Simulation summary

We ran DD-PBE0 on HSE06 geometries on a C-for-Al substitution (C_Al) in aluminum nitride (charge 0, spin 1/2, about Cs symmetry, nucleus: N with 1 C at 1.49 Å and 3 Al at 1.94 to 2.00 Å, 1.49 Å from the atom with the most spin, mean of 2 alike) and found that its isotropic ¹⁴N hyperfine coupling a is -2.67 MHz, its axial ¹⁴N hyperfine coupling b (A∥ = a + 2b) is 2.81 MHz, its quadrupole coupling eQVzz/h of ¹⁴N is 3.31 MHz and its net spin on the atom (in its Voronoi cell) is 0.045 electrons.
When Al on Si's site next to a vacancy of N in beta-Si3N4 (space group P63/m) (charge +1, spin 1/2, on the N site with 3 Si at a mean 1.73 Å, about Cs symmetry, nucleus: N with 2 Si at 1.72 Å and 1 Al at 1.77 Å, 3.21 Å from the atom with the most spin) is calculated with HSE06 (remark: this charge is never the stable one), the isotropic ¹⁴N hyperfine coupling a is 4.96 MHz, the axial ¹⁴N hyperfine coupling b (A∥ = a + 2b) is 0.97 MHz, the quadrupole coupling eQVzz/h of ¹⁴N is -1.60 MHz, the field-gradient asymmetry η is 0.61, the net spin on the atom (in its Voronoi cell) is 0.019 electrons and the net s spin on the atom (in its PAW sphere) is 0.002 electrons.
We ran DD-PBE0 on HSE06 geometries on the vacancy–H complex (V_Ga–H_i) in gallium(III) nitride (charge -1, spin 1/2, about C1 symmetry, nucleus: N with 3 Ga at 1.93 to 1.94 Å, with the most spin) and found that its isotropic ¹⁴N hyperfine coupling a is 32.5 MHz, its axial ¹⁴N hyperfine coupling b (A∥ = a + 2b) is 37.1 MHz, its quadrupole coupling eQVzz/h of ¹⁴N is 3.97 MHz and its net spin on the atom (in its Voronoi cell) is 0.805 electrons.